Computed values

Q: What does HSE06 on r²SCAN geometries give for an O atom (bonded to 3 Ga; 2.85 Å from the defect) at an O vacancy (charge 0; the missing O was bonded to 1 In, 1 Ga and 2 Zn; nearest metals Ga at 1.7 Å, In at 1.8 Å, Zn at 2.5 Å, Zn at 2.6 Å and Ga at 3.4 Å) in InGaZnO4 (amorphous, quench rate = 270 K/ps) (remark: such values missed their lab check; a learned potential made the glass)?
A: The quadrupole coupling C_Q of ¹⁷O is 4.97 MHz.

Task: estimate the LAK on r²SCAN geometries result for an O atom (bonded to 4 In at 2.09 to 2.33 Å) in amorphous indium gallium oxide with an atomic In:Ga ratio of 3:1 (pristine, quenched model 2) (remark: such values missed their lab check; a learned potential made the glass).
Answer: quadrupole coupling C_Q of ¹⁷O 3.39 MHz

Task: estimate the LAK on r²SCAN geometries result for an O atom (bonded to 3 Ga at 1.90 to 1.91 Å) in amorphous phase of In-Ga-Zn-O with 2:3:1 cation stoichiometry (pristine, quenched model 1) (remark: such values missed their lab check; a learned potential made the glass).
Answer: quadrupole coupling C_Q of ¹⁷O 5.87 MHz

Q: What does r²SCAN give for an O atom (bonded to 4 Zn; 3.48 Å from the defect) at interstitial H (charge +1; as a hydroxyl; nearest metals Zn at 2.4 Å, Zn at 2.4 Å, Zn at 2.4 Å, Zn at 2.5 Å and Zn at 2.5 Å) in amorphous indium zinc oxide with an atomic In:Zn ratio of 1:5 (remark: such values missed their lab check; a learned potential made the glass; the sign means little, as η is near 1)?
A: The quadrupole coupling C_Q of ¹⁷O is 1.45 MHz and the field-gradient asymmetry η is 0.90.